Simulation summary

Formula  Symmetry  System  Method  Remark  Result  experiment
ZnAl2SnN4  I-4, #82  -  DFT-LDA  -  average electron effective mass 0.22 mₑ  -
Y2Al  I4/mcm, #140  constrained to the Y2Ga lattice  r²SCAN+rVV10+SOC  -  DOS near E_F (about ±0.2 eV) 1.268 states/eV per atom  -
Sc2CoAg  P4/mmm, #123  -  HSE  -  V/N 18 Å^3/atom  -
SrAg2Se2  I4/mmm, #139  -  GGA-PBEsol  -  Hill-averaged shear modulus G_H 19.68 GPa; Young's modulus (Voigt–Reuss–Hill average) 53.29 GPa; C11 101.5 GPa; C12 37.98 GPa; C13 40.85 GPa  -
SnO2  Pnma, #62  constrained to the PbO2 lattice  GGA-PBEsol  -  minimum optical phonon frequency ω_min at the Γ point (imaginary modes negative) -40.51 cm⁻¹  -
SrCaN4  C2, #5  -  r²SCAN  without LO-TO splitting  highest optical phonon frequency at Γ 1601 cm⁻¹  -
Al4PAs3  P-4m2, #115  -  DFT-LDA  without LO-TO splitting  highest optical phonon frequency at Γ 433 cm⁻¹  -
RhPtZnSn  Pmmm, #47  -  HSE  -  K_0 183 GPa  -
InGa2Ge  P4/mmm, #123  -  r²SCAN  -  ρ 6.698 g/cc; ⟨d_NN⟩ 3.014 Å; lattice constant a 4.486 Å; unit-cell edge length c 4.027 Å; mean distance between the germanium site and the 14 closest atoms 3.204 Å  -
ScZrCoZn  P4mm, #99  under +1.5% shear between [001] and [100]  r²SCAN  -  minimum optical phonon frequency ω_min at the Γ point (imaginary modes negative) 135.8 cm⁻¹  -
Cs2CdSe2  Ibam, #72  -  GGA-PBEsol  -  static relative permittivity 9  -
Zr2InAl  P4/mmm  +1% biaxial strain in the (100) plane  HISS  -  DOS near E_F (about ±0.2 eV) 0.472 states/eV per atom; average Fermi velocity 5.573 10⁵ m/s; energy relative to the unstrained structure 3.276 meV per atom; ⟨σ_∥⟩ (tension positive) 2.434 GPa  -
LaPtAuIn  R3m, #160  -  GGA-PBEsol  -  C13 65.87 GPa; C33 96.07 GPa; C44 32.46 GPa; isotropically averaged Drude plasma energy 5.286 eV; ħω_p,ab 5.849 eV; c-axis Drude plasma frequency 3.925 eV  -
K2LiAlH6  Fm-3m, #225  +1.6% (001) biaxial strain  r²SCAN+D3(BJ)-ATM  without LO-TO splitting  highest optical phonon frequency at Γ 1525 cm⁻¹  -
Nb2W3Mo4  P-3m1, #164  +1% (0001) biaxial strain  r²SCAN+SOC  -  DOS near E_F (about ±0.2 eV) 0.438 states/eV per atom  -
SrGeTeO6  P312  on the lattice of SrSnTeO6  mBJ  -  computed band gap E_g 4.1 eV  -
WSTe  P-3m1, #164  -  r²SCAN+rVV10  -  DOS near E_F (about ±0.2 eV) 0.307 states/eV per atom  -
SnSi6C  P3m1, #156  -  DFT-LDA  -  DOS near E_F (about ±0.2 eV) 0.182 states/eV per atom  -
Cd2Hg5Te7  R3m, #160  -  r²SCAN  -  V/N 35 Å^3/atom  -
ZnGa2SnO6  P-3m1, #164  -  rVV10  -  V/N 12 Å^3/atom  -
AuHg2BSe2S2  Pmn21  -  r²SCANh  -  V/N 22 Å^3/atom  -
R-Nb2O5  C2/m, #12  uniaxial strain ∥ [010]: -1%  r²SCAN  -  minimum optical phonon frequency ω_min at the Γ point (imaginary modes negative) 123.8 cm⁻¹; relative permittivity ε_r (electronic contribution, averaged over directions) 4.702; directionally averaged long-wavelength refractive index 2.168  unstrained Nb2O5 (B, C2/c): refractive index = 2.64 (at 632.8 nm)
Zn3Al  C2/m, #12  -1% (010) biaxial strain  HSE  -  minimum optical phonon frequency ω_min at the Γ point (imaginary modes negative) 78.73 cm⁻¹  -
In2Al3N5  R3m  -  r²SCAN+D3(BJ)  -  V/N 12 Å^3/atom  -